| formula | symmetry | system | method | remark | substitution energy [eV] |
|---|---|---|---|---|---|
| Sc₈P₃S₄O | R-3m | Se incorporated on the P sublattice, 1 in 6 | LDA | doubtful: it includes the strain energy of another functional's geometry | -0.02 |
| Mo₂ZrO₈ | C2/m | Ta incorporated on the Zr sublattice, 1 in 4 | HSE06 | doubtful: it includes the strain energy of another functional's geometry | 2.65 |
| GaMg₂ | P-62m | Pb incorporated on the Mg sublattice (13-fold site), 1 in 18 | AM05 | doubtful: it includes the strain energy of another functional's geometry | 0.54 |
| CoNbHfSi₂ | C2/m | Zn incorporated on the Si sublattice (next to 3 Co, 4 Hf, 1 Nb and 1 Si), 1 in 12 | r²SCAN | - | 1.90 |
| Cr₃Se₄ | P-1 | vanadium incorporated on the Cr sublattice (site 1 of 2), 1 in 12 | PBEsol | - | -0.71 |
| Y₆AsN₂S₂ | C2/m | Ti incorporated on the Y sublattice (site 1 of 2), 1 in 24 | vdW-DF3-opt2 | doubtful: it includes the strain energy of another functional's geometry | 1.52 |
| MoTaS₂Se₂ | - | P incorporated on the S sublattice (next to 2 Mo and 1 Ta) in a sheet, 1 in 12 | r2SCAN+SOC | doubtful: it includes the strain energy of another functional's geometry | 1.74 |
| MoAl4 | Cm | Ge substituting for Al (site 1 of 7), 1 in 24 | SevenNet-l3i5 (machine-learned potential) | - | 0.20 |
| Ga₆P₂As₃Sb | Pmm2 | Cd incorporated on the Ga sublattice (site 1 of 4), 1 in 12 | PBEsol | doubtful | 0.95 |
| Sn₃NbS₇Se | P3m1 | Ga incorporated on the Sn sublattice (site 3 of 3), 1 in 9 | rVV10 | - | 0.54 |
| SnCu₇ | Fm-3m | Sb incorporated on the Sn sublattice, 1 in 4 | r2SCAN+SOC | doubtful: it includes the strain energy of another functional's geometry | 0.23 |
| Hf₃Ge₂ | P4/mbm | W incorporated on the Hf sublattice (6-fold site), 1 in 18 | PET-OMat-S (machine-learned potential) | - | 1.55 |
| CaPtSi | P213 | Sn substituting for Si, 1 in 16 | LDA | doubtful: it includes the strain energy of another functional's geometry | 1.07 |
| Sn₂In₃AgS₈ | R3m | P incorporated on the Sn sublattice (6-fold site), 1 in 4 | r²SCAN | - | 1.26 |
| CuAlSSe | Cc | P substituting for S, 1 in 10 | r²SCAN | - | 1.83 |
| W₃NbTa₂C₆ | Cm | Hf incorporated on the W sublattice (site 2 of 3), 1 in 6 | PET-OMAD-S (machine-learned potential) | - | 0.65 |
| D022 Al₃Nb | - | Re incorporated on the Nb sublattice, 1 in 9 | rMS-RPBEl | doubtful: it includes the strain energy of another functional's geometry | 1.49 |
| Pt5Se9Te | P1 | Bi substituting for Pt (site 5 of 5), 1 in 10 | r2SCAN-L | doubtful: it includes the strain energy of another functional's geometry | 1.16 |
| hexagonal Ga₂S₃ | P6₁ | Mn incorporated on the Ga sublattice (site 1 of 2), 1 in 12 | r²SCAN | - | 0.50 |
| NbGaO₄ | C2/m | S incorporated on the O sublattice (site 1 of 4), 1 in 24 | optB88-vdW | doubtful: it includes the strain energy of another functional's geometry | 3.91 |
| CuTiZr | P4/nmm | Ag incorporated on the Ti sublattice, 1 in 8 | PBEsol | - | 1.16 |
| Pt5Al3 | Pbam | Ir substituting for Pt (next to 5 Al and 7 Pt), 1 in 20 | PBEsol | - | 0.41 |
| InSn₂SbTe₅ | P2₁ | Cd incorporated on the Sb sublattice, 1 in 4 | rVV10 | - | 0.15 |
| In₆Te₂Se₃S | P3m1 | Sn incorporated on the In sublattice (site 6 of 6), 1 in 18 | MACE-MPA-0+D3(BJ) (machine-learned potential) | - | 0.08 |